First-principles data

We ran r2SCAN on the (1 1 0) facet of MnNi2Al3 in P4/mmm (4.0 Å film) and found that its electron work function is 4.69 eV.
We ran vdW-DF3-opt1 on a (001) film of Zr4NbC4 (about 9 Å thick (on the ordered crystal's own axes)) and found that its electron work function is 3.76 eV.
When the (010) surface of Hf2NbAl in Cmcm (14.8 Å film) is calculated with PBEsol, the electron work function is 3.88 eV.
When the (10-10) surface of ScV2B6 in P6/mmm (4.5 Å film) is calculated with HSE06, the electron work function is 5.31 eV.
We ran HSE06 on a (10-10) film of WCr2 (about 8 Å thick) and found that its electron work function is 4.58 eV.
We ran HISS on the (0001) facet of Fe3Ni in R-3m (5.7 Å film) (remark: doubtful) and found that its electron work function is 3.94 eV.
We ran PBEsol on the (0 0 1) facet of NaCl-type ruthenium monohydride (11.9 Å film) and found that its electron work function is 5.18 eV.
We ran LDA on the (1 1 0) facet of NbNiSn in F-43m (8.4 Å film) and found that its electron work function is 4.70 eV.
We ran HSE06 on the (10-10) facet of Y2RuFe3 in P63/mmc (13.1 Å film) (remark: doubtful) and found that its electron work function is 2.81 eV.
When the (1 0 0) facet of Sr2Pd2Ga in Immm (6.5 Å film) is calculated with PBEsol, the electron work function is 2.81 eV.
We ran HSE06 on a (101)-oriented film of Ta4GeSi (about 8 Å thick, with Pd for the outermost Ge) and found that its electron work function is 4.33 eV.
When the (10-10) facet of Hf2Zr3N4 in P-3m1 (11.1 Å film) is calculated with LDA, the electron work function is 3.25 eV.
When the (010) surface of NiPS in P21/c (10.9 Å film) is calculated with SOGGA, the electron work function is 5.26 eV.
We ran r2SCAN+SOC on the (1 0 1) facet of CaPd2Au4 in I4/mmm (4.2 Å film) and found that its electron work function is 5.08 eV.
When the (1 1 0) facet of TaFe in Pm-3m (8.6 Å film) is calculated with r2SCAN (remark: doubtful), the electron work function is 4.46 eV.
We ran r2SCAN-L on the (1 0 0) facet of Tl6SePo2 in C2/m (8.9 Å film) and found that its electron work function is 4.04 eV.